When FeTiO3 (Cc) is calculated with r²SCAN+U, the shear modulus is 72 GPa and the elastic modulus (E) is 190 GPa. We ran r²SCAN+rVV10 on Cd<sub>4</sub>ZnS<sub>5</sub> (I-4m2) and found that its shear modulus is 19 GPa and its elastic modulus (E) is 51 GPa. When ZnGa<sub>10</sub>O<sub>16</sub> (R3m) is calculated with r²SCAN, the shear modulus is 81 GPa and the elastic modulus (E) is 212 GPa. We ran r²SCAN on YW<sub>15</sub>Ru<sub>48</sub> (Fmm2) and found that its shear modulus is 158 GPa and its elastic modulus (E) is 405 GPa. We ran r²SCAN+rVV10 on CaZrV<sub>2</sub>O<sub>8</sub> (I-4m2) and found that its shear modulus is 57 GPa and its elastic modulus (E) is 153 GPa. When Ni<sub>5</sub>O<sub>6</sub> (C2/m) is calculated with r²SCAN, the shear modulus is 86 GPa and the elastic modulus (E) is 220 GPa. When V<sub>6</sub>GeSi (Pm-3) is calculated with GGA-PBEsol, the shear modulus is 61 GPa and the elastic modulus (E) is 167 GPa. We ran r²SCAN on Mg<sub>4</sub>Ag<sub>3</sub>Sn (Im-3m) and found that its shear modulus is 21 GPa and its elastic modulus (E) is 58 GPa. We ran r²SCAN on CaTaO<sub>2</sub>N (Pmc2<sub>1</sub>) and found that its shear modulus is 106 GPa and its elastic modulus (E) is 263 GPa. When Ca<sub>2</sub>RhSi<sub>2</sub> (C2/m) is calculated with r²SCAN, the shear modulus is 46 GPa and the elastic modulus (E) is 112 GPa. In experiments on Co (P63/mmc), the shear modulus is 74.82 GPa (polycrystal, 298 K). In experiments on Co (hcp, P63/mmc), the Young's modulus is 206 GPa. We ran r²SCAN on bcc Co and found that its shear modulus is 104 GPa and its elastic modulus (E) is 269 GPa. When MnMoTeO<sub>6</sub> (P2<sub>1</sub>2<sub>1</sub>2) is calculated with r²SCAN+U+rVV10, the shear modulus is 32 GPa and the elastic modulus (E) is 83 GPa. When Ta<sub>5</sub>Ge<sub>3</sub>B (P6<sub>3</sub>/mcm) is calculated with r²SCAN, the shear modulus is 123 GPa and the elastic modulus (E) is 310 GPa. We ran r²SCAN+D4 on ZrTe<sub>3</sub> (P2<sub>1</sub>/m) and found that its shear modulus is 17 GPa and its elastic modulus (E) is 42 GPa. Experimentally, TiB2 (P6/mmm) has a shear modulus of 241 GPa (ceramic, ultrasonic velocity) and a Young's modulus of 560 GPa (298 K). We ran GGA-PBEsol on hexagonal TiB<sub>2</sub> and found that its shear modulus is 270 GPa and its elastic modulus (E) is 606 GPa. When Ca3Al2O6 (Pa-3) is measured, the Young's modulus is 145 GPa. We ran r²SCAN on Ca<sub>3</sub>Al<sub>2</sub>O<sub>6</sub> (R3c) and found that its shear modulus is 52 GPa and its elastic modulus (E) is 133 GPa.